DFT results

Calculations on BaZrPb2O6 (P4mm) with HSE06 yield a calculated band gap of 1.47 eV.
Calculations on PbZnSe2 (R3m) with r2SCAN+rVV10 yield a formation energy of -0.63 eV/atom.
With r2SCAN+D3(BJ), we obtain for Cs2HfCl4Br2 (C2/m) (remark: without LO-TO splitting) a highest zone-center phonon of 311 cm-1.
Calculations on CdZnSeTe (P3m1) with HSE06 yield a calculated band gap of 1.09 eV.
With PET-OMat-S (machine-learned potential), we obtain for Mg3CdSTe3 (R3m) (remark: without LO-TO splitting) a highest zone-center phonon of 286 cm-1.
Calculations on D022 hafnium trialuminide with OFR2 yield a density of states within about 0.2 eV of the Fermi level of 0.316 states/eV per atom and a mean Fermi velocity of 6.521 10⁵ m/s.
With PBEsol, we obtain for WMoAl10 (P312) a lowest optical phonon at the zone centre (negative if imaginary) of 129.4 cm⁻¹, a resistivity from phonons at 300 K (in the basal plane) of 10.75 μΩ cm, a resistivity from phonons at 300 K (along c) of 16.27 μΩ cm, an electron-phonon coupling constant λ of 0.164 and an electrons' mean free path at 300 K of 21.54 nm.
Calculations on InAl3B2As6 (P3m1) with PBEsol yield a volume of 20.4 Å³/atom.